Simulation summary

Si–O bond cleavage of Si(CH₂Cl)(CH₃)₂–OSiH₃ by H₃PO₄ in aqueous solution (cluster model of a silylated oxide or low-k dielectric film), reactants plus 3 explicit H2O, etchant conc. 1 M, direct non-adduct route by ωB97M-V/SMD//B3LYP-D4 (remark: this method missed its lab check) -> gas-phase ΔEel part of the activation Gibbs energy at 25 °C -43.6 kJ/mol, solvation part of ΔG_act (continuum model, T = 25 °C) 83.2 kJ/mol, ΔZPE term of the free-energy barrier ΔG‡ at 25 °C 3.0 kJ/mol, ΔH_therm contribution to ΔG‡(25 °C) -2.3 kJ/mol, −TΔS contribution to ΔG‡ at 25 °C 62.8 kJ/mol
Ge-Ge bond cleavage in Ge(GeH₃)(OH)₂-GeH₃ (a cluster model of germanium) by OH⁻ in aqueous solution, microsolvated by 2 extra waters, 1 mol/L etchant, associative route by ωB97M-V/SMD//B3LYP-D4 (remark: this method missed its lab check; ωB97M-V's barriers for Ge and SiGe are far above those from measured etch rates) -> gas-phase ΔEel part of the activation Gibbs energy at 25 °C 41.0 kJ/mol, solvation part of ΔG_act (continuum model, T = 25 °C) 28.0 kJ/mol, ΔZPE term of the free-energy barrier ΔG‡ at 25 °C -11.8 kJ/mol, ΔH_therm contribution to ΔG‡(25 °C) -4.0 kJ/mol, −TΔS contribution to ΔG‡ at 25 °C 8.8 kJ/mol
the aqueous cleavage of the Si-N bond of SiF3-NHSiH3 (a cluster model of silicon nitride) by HF, 1 further explicit water, etchant at 1 mol/L, associative path by ωB97M-V/SMD//B3LYP-D4 (remark: this method missed its lab check; rough, as its top isn't a saddle; ωB97M-V's Si-N barriers are far below those from measured etch rates) -> gas-phase ΔEel part of the activation Gibbs energy at 25 °C 32.1 kJ/mol, solvation part of ΔG_act (continuum model, T = 25 °C) 35.9 kJ/mol, ΔZPE term of the free-energy barrier ΔG‡ at 25 °C -11.5 kJ/mol, ΔH_therm contribution to ΔG‡(25 °C) 3.3 kJ/mol, −TΔS contribution to ΔG‡ at 25 °C -9.3 kJ/mol
cleavage of the Si–Si bond in the Si cluster model SiF₃-SiH(SiH₃)₂ by HF in water, microsolvated by 3 extra waters, 1 mol/L etchant, associative route by ωB97M-V/SMD//B3LYP-D4 (remark: this method missed its lab check; B3LYP-D4 and ωB97M-V disagree, so the saddle may be misplaced; a lower path may exist) -> gas-phase ΔEel part of the activation Gibbs energy at 25 °C 73.9 kJ/mol, solvation part of ΔG_act (continuum model, T = 25 °C) -37.4 kJ/mol, ΔZPE term of the free-energy barrier ΔG‡ at 25 °C 1.0 kJ/mol, ΔH_therm contribution to ΔG‡(25 °C) 3.4 kJ/mol, −TΔS contribution to ΔG‡ at 25 °C 42.6 kJ/mol
aqueous cleavage of the Ge-Si bond of Ge(OH)2-Si on an edge of a ten-atom cage cut from silicon and capped with H, as on a (100) face, with Si elsewhere (a cluster model of SiGe) by HF2⁻, microsolvated by 3 extra waters, 1 mol/L etchant, associative route by ωB97M-V/SMD//B3LYP-D4 (remark: this method missed its lab check; ωB97M-V's barriers for Ge and SiGe are far above those from measured etch rates) -> gas-phase ΔEel part of the activation Gibbs energy at 25 °C -39.7 kJ/mol, solvation part of ΔG_act (continuum model, T = 25 °C) 113.2 kJ/mol, ΔZPE term of the free-energy barrier ΔG‡ at 25 °C -9.7 kJ/mol, ΔH_therm contribution to ΔG‡(25 °C) -2.0 kJ/mol, −TΔS contribution to ΔG‡ at 25 °C 60.6 kJ/mol
the aqueous cleavage of the Sn-O bond of Sn(CH3)2(OH)-OSn(OH)2CH3 (a cluster model of a tin-oxo resist) by H3PO4, 3 further explicit waters, etchant at 1 mol/L, a path on which the metal first binds the new group by ωB97M-V/SMD//B3LYP-D4 (remark: this method missed its lab check; rough, as its top isn't a saddle; the metal has fewer neighbors than in many solids, so may react far more easily than its film; the metal may hold too few waters; ωB97M-V's barriers on metals are below measured ones; forms with a further bridge, which can be much lower, were left out) -> gas-phase ΔEel part of the activation Gibbs energy at 25 °C 32.5 kJ/mol, solvation part of ΔG_act (continuum model, T = 25 °C) 1.1 kJ/mol, ΔZPE term of the free-energy barrier ΔG‡ at 25 °C -2.5 kJ/mol, ΔH_therm contribution to ΔG‡(25 °C) -2.7 kJ/mol, −TΔS contribution to ΔG‡ at 25 °C 3.4 kJ/mol
Al-N bond breaking by HF(aq) plus H₃O⁺(aq) in AlN modeled as an Al(NH₂)₂(NH₃)-NHAl(NH₂)₂(NH₃) cluster, route starting with metal binding of the new group, in 1 M pre-associated etchant with 3 extra explicit solvent waters by ωB97M-V/SMD//B3LYP-D4 (remark: this method missed its lab check; the metal has fewer neighbors than in many solids, so may react far more easily than its film; the metal may hold too few waters; ωB97M-V's barriers on metals are below measured ones; forms with a further bridge, which can be much lower, were left out) -> gas-phase ΔEel part of the activation Gibbs energy at 25 °C 55.2 kJ/mol, solvation part of ΔG_act (continuum model, T = 25 °C) 24.8 kJ/mol, ΔZPE term of the free-energy barrier ΔG‡ at 25 °C -7.8 kJ/mol, ΔH_therm contribution to ΔG‡(25 °C) 0.0 kJ/mol, −TΔS contribution to ΔG‡ at 25 °C 0.9 kJ/mol
BN cluster model B(NH₂)(OH)–NHB(NH₂)₂ undergoing B–N bond cleavage by HF (aq), microsolvated by 3 extra waters, 1 mol/L etchant, associative route by ωB97M-V/SMD//B3LYP-D4 (remark: this method missed its lab check; probably overstates the barrier, as another protonated group would leave first) -> gas-phase ΔEel part of the activation Gibbs energy at 25 °C 86.0 kJ/mol, solvation part of ΔG_act (continuum model, T = 25 °C) -36.9 kJ/mol, ΔZPE term of the free-energy barrier ΔG‡ at 25 °C -7.2 kJ/mol, ΔH_therm contribution to ΔG‡(25 °C) 1.1 kJ/mol, −TΔS contribution to ΔG‡ at 25 °C -4.3 kJ/mol
Si-Br scission by HF₂⁻ (aq., SiH₂(SiH₃)-Br cluster for post-halogen-etch Si), microsolvated by 3 extra waters, 1 mol/L etchant, associative route by ωB97M-V/SMD//B3LYP-D4 (remark: this method missed its lab check; rough, as its top isn't a saddle) -> gas-phase ΔEel part of the activation Gibbs energy at 25 °C -67.1 kJ/mol, solvation part of ΔG_act (continuum model, T = 25 °C) 44.1 kJ/mol, ΔZPE term of the free-energy barrier ΔG‡ at 25 °C 3.6 kJ/mol
the aqueous cleavage of the Hf-N bond of HfF3-NH2 (a cluster model of the oxidised surface of a nitride of Hf) by HCl, 3 further explicit waters, etchant at 1 mol/L, its parts already together, a path on which the metal first binds the new group by ωB97M-V/SMD//B3LYP-D4 (remark: this method missed its lab check; the metal has fewer neighbors than in many solids, so may react far more easily than its film; the metal may hold too few waters; ωB97M-V's barriers on metals are below measured ones) -> gas-phase ΔEel part of the activation Gibbs energy at 25 °C 63.1 kJ/mol, solvation part of ΔG_act (continuum model, T = 25 °C) -25.1 kJ/mol, ΔZPE term of the free-energy barrier ΔG‡ at 25 °C -0.2 kJ/mol, ΔH_therm contribution to ΔG‡(25 °C) -1.6 kJ/mol, −TΔS contribution to ΔG‡ at 25 °C 4.9 kJ/mol
the aqueous cleavage of the Zn-O bond of Zn(OH)(H2O)2-OIn(OH)2(H2O) (a cluster model of an oxide of In, Ga, Zn or Sn, such as IGZO or ITO) by acid hydrolysis with H3O⁺, 3 further explicit waters, etchant at 1 mol/L, hydrolysis by ωB97M-V/SMD//B3LYP-D4 (remark: this method missed its lab check; the metal has fewer neighbors than in many solids, so may react far more easily than its film; the metal may hold too few waters; ωB97M-V's barriers on metals are below measured ones; forms with a further bridge, which can be much lower, were left out) -> gas-phase ΔEel part of the activation Gibbs energy at 25 °C 56.6 kJ/mol, solvation part of ΔG_act (continuum model, T = 25 °C) -27.7 kJ/mol, ΔZPE term of the free-energy barrier ΔG‡ at 25 °C -3.9 kJ/mol, ΔH_therm contribution to ΔG‡(25 °C) -2.6 kJ/mol, −TΔS contribution to ΔG‡ at 25 °C 5.5 kJ/mol
the aqueous cleavage of the Si-N bond of Si(OH)3-N(CH3)SiH3 (a cluster model of SiCN) by HF with H3O⁺, 3 further explicit waters, etchant at 1 mol/L, its parts already together, associative path by ωB97M-V/SMD//B3LYP-D4 (remark: this method missed its lab check; ωB97M-V's Si-N barriers are far below those from measured etch rates) -> gas-phase ΔEel part of the activation Gibbs energy at 25 °C 57.6 kJ/mol, solvation part of ΔG_act (continuum model, T = 25 °C) -27.7 kJ/mol, ΔZPE term of the free-energy barrier ΔG‡ at 25 °C -6.4 kJ/mol, ΔH_therm contribution to ΔG‡(25 °C) 0.1 kJ/mol, −TΔS contribution to ΔG‡ at 25 °C -0.9 kJ/mol
wet-etch step in which aqueous HF breaks the Sn-O bond of Sn(OH)₃-OGa(OH)₂(H₂O) (cluster model of an IGZO- or ITO-type oxide of In, Ga, Zn or Sn), 3 additional explicit waters, etchant concentration 1 mol/L, via initial coordination of the entering group to the metal by ωB97M-V/SMD//B3LYP-D4 (remark: this method missed its lab check; the metal has fewer neighbors than in many solids, so may react far more easily than its film; the metal may hold too few waters; ωB97M-V's barriers on metals are below measured ones; forms with a further bridge, which can be much lower, were left out) -> gas-phase ΔEel part of the activation Gibbs energy at 25 °C 72.7 kJ/mol, solvation part of ΔG_act (continuum model, T = 25 °C) -20.3 kJ/mol, ΔZPE term of the free-energy barrier ΔG‡ at 25 °C -1.3 kJ/mol, ΔH_therm contribution to ΔG‡(25 °C) -1.5 kJ/mol, −TΔS contribution to ΔG‡ at 25 °C 2.4 kJ/mol
aqueous-phase scission of the Si-N linkage of the cluster SiF₃-NHSiH₃ (model for Si3N4) by AcOH, microsolvated by 3 extra waters, 1 mol/L etchant, associative route by ωB97M-V/SMD//B3LYP-D4 (remark: this method missed its lab check; another of the molecules may react from a side branch more easily; ωB97M-V's Si-N barriers are far below those from measured etch rates) -> gas-phase ΔEel part of the activation Gibbs energy at 25 °C 74.9 kJ/mol, solvation part of ΔG_act (continuum model, T = 25 °C) -14.8 kJ/mol, ΔH_therm contribution to ΔG‡(25 °C) 0.4 kJ/mol, −TΔS contribution to ΔG‡ at 25 °C -3.5 kJ/mol
the aqueous cleavage of the Si-H bond of SiH2(CH3)-H (a cluster model of hydrogen-rich SiC or SiCO) by water, 3 further explicit waters, in pure water, direct path with no adduct by ωB97M-V/SMD//B3LYP-D4 (remark: this method missed its lab check) -> gas-phase ΔEel part of the activation Gibbs energy at 25 °C 134.6 kJ/mol, solvation part of ΔG_act (continuum model, T = 25 °C) -30.0 kJ/mol, ΔZPE term of the free-energy barrier ΔG‡ at 25 °C -5.9 kJ/mol, ΔH_therm contribution to ΔG‡(25 °C) -4.1 kJ/mol, −TΔS contribution to ΔG‡ at 25 °C 44.1 kJ/mol
the aqueous cleavage of the Sn-O bond of Sn(CH3)2(OH)-OSn(OH)2CH3 (a cluster model of a tin-oxo resist) by HF2⁻, 3 further explicit waters, etchant at 1 mol/L, a path on which the metal first binds the new group by ωB97M-V/SMD//B3LYP-D4 (remark: this method missed its lab check; the metal has fewer neighbors than in many solids, so may react far more easily than its film; the metal may hold too few waters; ωB97M-V's barriers on metals are below measured ones; forms with a further bridge, which can be much lower, were left out) -> gas-phase ΔEel part of the activation Gibbs energy at 25 °C 35.1 kJ/mol, solvation part of ΔG_act (continuum model, T = 25 °C) 13.1 kJ/mol, ΔZPE term of the free-energy barrier ΔG‡ at 25 °C -10.1 kJ/mol, ΔH_therm contribution to ΔG‡(25 °C) -4.4 kJ/mol, −TΔS contribution to ΔG‡ at 25 °C 9.6 kJ/mol
Si-H bond of Si(OSiH₃)(SiH₃)₂-H, a model cluster for native silicon oxide, oxidized by aqueous ClO⁻, with 3 extra water molecules treated explicitly, 1 mol L⁻¹ etchant, oxidation via a multistep mechanism by ωB97M-V/SMD//B3LYP-D4 (remark: this method missed its lab check; only the oxidant's O transfer was searched, and its Cl transfer may be much faster) -> gas-phase ΔEel part of the activation Gibbs energy at 25 °C -61.3 kJ/mol, solvation part of ΔG_act (continuum model, T = 25 °C) 54.5 kJ/mol, ΔZPE term of the free-energy barrier ΔG‡ at 25 °C 8.7 kJ/mol, ΔH_therm contribution to ΔG‡(25 °C) -3.5 kJ/mol, −TΔS contribution to ΔG‡ at 25 °C 66.6 kJ/mol
the aqueous cleavage of the Si-H bond of Si(OSiH3)2(SiH3)-H (a cluster model of silicon's native oxide) by HF2⁻ with NH4⁺, 3 further explicit waters, etchant at 1 mol/L, its parts already together, associative path by ωB97M-V/SMD//B3LYP-D4 (remark: this method missed its lab check) -> gas-phase ΔEel part of the activation Gibbs energy at 25 °C 27.7 kJ/mol, solvation part of ΔG_act (continuum model, T = 25 °C) -24.2 kJ/mol, ΔZPE term of the free-energy barrier ΔG‡ at 25 °C 1.9 kJ/mol, ΔH_therm contribution to ΔG‡(25 °C) -0.4 kJ/mol, −TΔS contribution to ΔG‡ at 25 °C 57.1 kJ/mol
the aqueous cleavage of the Y-O bond of Y(OH)2(H2O)-OY(OH)2(H2O) (a cluster model of Y2O3) by water, 3 further explicit waters, in pure water, hydrolysis by ωB97M-V/SMD//B3LYP-D4 (remark: this method missed its lab check; the metal has fewer neighbors than in many solids, so may react far more easily than its film; the metal may hold too few waters; ωB97M-V's barriers on metals are below measured ones; forms with a further bridge, which can be much lower, were left out) -> gas-phase ΔEel part of the activation Gibbs energy at 25 °C 44.9 kJ/mol, solvation part of ΔG_act (continuum model, T = 25 °C) -18.1 kJ/mol, ΔH_therm contribution to ΔG‡(25 °C) -6.0 kJ/mol, −TΔS contribution to ΔG‡ at 25 °C 13.7 kJ/mol
the aqueous cleavage of the Si-O bond of Si-OH at a corner of the cage Si4O6, whose other corners bear H (a cluster model of SiO2) by acid hydrolysis with H3O⁺, 3 further explicit waters, etchant at 1 mol/L, associative path by ωB97M-V/SMD//B3LYP-D4 (remark: this method missed its lab check; probably too high, as the hydronium must stay beside the bond) -> gas-phase ΔEel part of the activation Gibbs energy at 25 °C 24.0 kJ/mol, solvation part of ΔG_act (continuum model, T = 25 °C) -12.0 kJ/mol, ΔZPE term of the free-energy barrier ΔG‡ at 25 °C 4.8 kJ/mol, ΔH_therm contribution to ΔG‡(25 °C) -3.6 kJ/mol, −TΔS contribution to ΔG‡ at 25 °C 61.3 kJ/mol
peroxyacetic acid/HF oxidation of the Ge-Ge bond in GeH₂(OH)-GeH₃, a cluster model of germanium, in water, multi-step oxidation pathway, 3 extra explicit waters, 1 mol L⁻¹ pre-associated etchant by ωB97M-V/SMD//B3LYP-D4 (remark: this method missed its lab check; probably too high, as this functional overestimates saddles with a long O-O bond; ωB97M-V's barriers for Ge and SiGe are far above those from measured etch rates) -> gas-phase ΔEel part of the activation Gibbs energy at 25 °C 43.7 kJ/mol, solvation part of ΔG_act (continuum model, T = 25 °C) 13.2 kJ/mol, ΔZPE term of the free-energy barrier ΔG‡ at 25 °C 3.0 kJ/mol, ΔH_therm contribution to ΔG‡(25 °C) 2.6 kJ/mol, −TΔS contribution to ΔG‡ at 25 °C 47.6 kJ/mol
aqueous cleavage of the Si-N bond of the silicon oxynitride cluster model Si(OSiH₃)₃-NHSiH₃ by HF with HCl, extra explicit H2O: 3, etchant: 1 mol/L, preassociated, mechanism: associative by ωB97M-V/SMD//B3LYP-D4 (remark: this method missed its lab check; ωB97M-V's Si-N barriers are far below those from measured etch rates) -> gas-phase ΔEel part of the activation Gibbs energy at 25 °C -52.4 kJ/mol, solvation part of ΔG_act (continuum model, T = 25 °C) 9.5 kJ/mol, ΔZPE term of the free-energy barrier ΔG‡ at 25 °C 16.4 kJ/mol, ΔH_therm contribution to ΔG‡(25 °C) -1.0 kJ/mol, −TΔS contribution to ΔG‡ at 25 °C 61.4 kJ/mol
WO₂(OH)-NHWO₂OH + H₃PO₄ reaction in water (W–N cleavage, cluster model of an oxidized W nitride surface), 3 additional explicit waters, etchant concentration 1 mol/L, via initial coordination of the entering group to the metal by ωB97M-V/SMD//B3LYP-D4 (remark: this method missed its lab check; the vibrations don't confirm a saddle; the metal has fewer neighbors than in many solids, so may react far more easily than its film; the metal may hold too few waters; ωB97M-V's barriers on metals are below measured ones; forms with a further bridge, which can be much lower, were left out) -> gas-phase ΔEel part of the activation Gibbs energy at 25 °C 77.0 kJ/mol, solvation part of ΔG_act (continuum model, T = 25 °C) -30.1 kJ/mol, ΔZPE term of the free-energy barrier ΔG‡ at 25 °C -10.8 kJ/mol, ΔH_therm contribution to ΔG‡(25 °C) 2.4 kJ/mol, −TΔS contribution to ΔG‡ at 25 °C -6.3 kJ/mol
silicon cluster Si(SiH₃)(OH)₂-H: Si-H cleavage by acid hydrolysis with aqueous H₃O⁺, reactants plus 3 explicit H2O, etchant conc. 1 M, direct non-adduct route by ωB97M-V/SMD//B3LYP-D4 (remark: this method missed its lab check; probably too high, as the hydronium must stay beside the bond) -> gas-phase ΔEel part of the activation Gibbs energy at 25 °C 35.2 kJ/mol, solvation part of ΔG_act (continuum model, T = 25 °C) 21.7 kJ/mol, ΔZPE term of the free-energy barrier ΔG‡ at 25 °C 2.2 kJ/mol, ΔH_therm contribution to ΔG‡(25 °C) -3.4 kJ/mol, −TΔS contribution to ΔG‡ at 25 °C 58.0 kJ/mol
aqueous-phase reaction between OH⁻ and SiH₃–OSiH₃ (hydrogen silsesquioxane cluster model) that breaks the Si–O bond, microsolvated by 3 extra waters, 1 mol/L etchant, associative route by ωB97M-V/SMD//B3LYP-D4 (remark: this method missed its lab check) -> gas-phase ΔEel part of the activation Gibbs energy at 25 °C -71.3 kJ/mol, solvation part of ΔG_act (continuum model, T = 25 °C) 46.0 kJ/mol, ΔZPE term of the free-energy barrier ΔG‡ at 25 °C 6.3 kJ/mol, ΔH_therm contribution to ΔG‡(25 °C) -2.1 kJ/mol, −TΔS contribution to ΔG‡ at 25 °C 53.0 kJ/mol
wet-etch reaction in which liquid water breaks the Si-Si bond of silicon modeled as a Si(SiH₃)(OH)₂-SiH₃ cluster, cluster-continuum, 1 added explicit waters, pure H2O, addition–elimination via an adduct by ωB97M-V/SMD//B3LYP-D4 (remark: this method missed its lab check) -> gas-phase ΔEel part of the activation Gibbs energy at 25 °C 58.6 kJ/mol, solvation part of ΔG_act (continuum model, T = 25 °C) 8.7 kJ/mol, ΔZPE term of the free-energy barrier ΔG‡ at 25 °C 2.0 kJ/mol, ΔH_therm contribution to ΔG‡(25 °C) -5.9 kJ/mol, −TΔS contribution to ΔG‡ at 25 °C 48.2 kJ/mol
Si(C₂H₅)(CH₃)₂-OSiH₃ cluster (model of a silylated oxide or low-k film) undergoing Si-O bond scission by water with H₃PO₄ assistance in aqueous solution, reactants plus 3 explicit H2O, etchant conc. 1 M, direct non-adduct route by ωB97M-V/SMD//B3LYP-D4 (remark: this method missed its lab check) -> gas-phase ΔEel part of the activation Gibbs energy at 25 °C 52.0 kJ/mol, solvation part of ΔG_act (continuum model, T = 25 °C) -18.9 kJ/mol, ΔZPE term of the free-energy barrier ΔG‡ at 25 °C 9.1 kJ/mol, ΔH_therm contribution to ΔG‡(25 °C) -0.9 kJ/mol, −TΔS contribution to ΔG‡ at 25 °C 57.6 kJ/mol
Al–O bond cleavage in Al(OH)₂(H₂O)-OAl(OH)₂(H₂O) (Al₂O₃ cluster model) by acetic acid in aqueous solution, 3 additional explicit waters, etchant concentration 1 mol/L, via initial coordination of the entering group to the metal by ωB97M-V/SMD//B3LYP-D4 (remark: this method missed its lab check; the metal has fewer neighbors than in many solids, so may react far more easily than its film; the metal may hold too few waters; ωB97M-V's barriers on metals are below measured ones; forms with a further bridge, which can be much lower, were left out) -> gas-phase ΔEel part of the activation Gibbs energy at 25 °C 57.2 kJ/mol, solvation part of ΔG_act (continuum model, T = 25 °C) -3.1 kJ/mol, ΔZPE term of the free-energy barrier ΔG‡ at 25 °C -1.9 kJ/mol, ΔH_therm contribution to ΔG‡(25 °C) -2.3 kJ/mol, −TΔS contribution to ΔG‡ at 25 °C 5.0 kJ/mol
HF₂⁻-mediated Ti–O bond scission in the TiO₂ model cluster Ti(OH)F₂-OTi(OH)₃ in water, 3 additional explicit waters, etchant concentration 1 mol/L, via initial coordination of the entering group to the metal by ωB97M-V/SMD//B3LYP-D4 (remark: this method missed its lab check; the metal has fewer neighbors than in many solids, so may react far more easily than its film; the metal may hold too few waters; ωB97M-V's barriers on metals are below measured ones; forms with a further bridge, which can be much lower, were left out) -> gas-phase ΔEel part of the activation Gibbs energy at 25 °C 65.9 kJ/mol, solvation part of ΔG_act (continuum model, T = 25 °C) 0.6 kJ/mol, ΔZPE term of the free-energy barrier ΔG‡ at 25 °C -6.5 kJ/mol, ΔH_therm contribution to ΔG‡(25 °C) -5.5 kJ/mol, −TΔS contribution to ΔG‡ at 25 °C 10.8 kJ/mol
aqueous Si-O scission with F⁻ as the etching species (SiF₃-OSi(OH)₃ cluster for SiO₂), 1 additional explicit water molecule(s), etchant 1 mol/L, associative pathway by ωB97M-V/SMD//B3LYP-D4 (remark: this method missed its lab check; with so few waters the barrier may be far off) -> gas-phase ΔEel part of the activation Gibbs energy at 25 °C 57.0 kJ/mol, solvation part of ΔG_act (continuum model, T = 25 °C) 14.3 kJ/mol, ΔZPE term of the free-energy barrier ΔG‡ at 25 °C -7.5 kJ/mol, ΔH_therm contribution to ΔG‡(25 °C) -4.6 kJ/mol, −TΔS contribution to ΔG‡ at 25 °C 11.2 kJ/mol
HF₂⁻-induced Si-O bond cleavage of the Si(CH₂OH)(OH)₂-OSiH₃ cluster (low-k film or silane monolayer model) in aqueous solution, microsolvated by 3 extra waters, 1 mol/L etchant, associative route by ωB97M-V/SMD//B3LYP-D4 (remark: this method missed its lab check) -> gas-phase ΔEel part of the activation Gibbs energy at 25 °C -82.7 kJ/mol, solvation part of ΔG_act (continuum model, T = 25 °C) 56.4 kJ/mol, ΔZPE term of the free-energy barrier ΔG‡ at 25 °C 10.7 kJ/mol, ΔH_therm contribution to ΔG‡(25 °C) -3.1 kJ/mol, −TΔS contribution to ΔG‡ at 25 °C 59.8 kJ/mol
Si–N bond scission by aqueous HF/H₃PO₄ in the SiN_x model cluster SiF₃-N(SiH₃)₂, extra explicit H2O: 3, etchant: 1 mol/L, preassociated, mechanism: associative by ωB97M-V/SMD//B3LYP-D4 (remark: this method missed its lab check; another of the molecules may react from a side branch more easily; ωB97M-V's Si-N barriers are far below those from measured etch rates) -> gas-phase ΔEel part of the activation Gibbs energy at 25 °C 16.7 kJ/mol, solvation part of ΔG_act (continuum model, T = 25 °C) -44.0 kJ/mol, ΔZPE term of the free-energy barrier ΔG‡ at 25 °C 0.6 kJ/mol, ΔH_therm contribution to ΔG‡(25 °C) -0.6 kJ/mol, −TΔS contribution to ΔG‡ at 25 °C 58.8 kJ/mol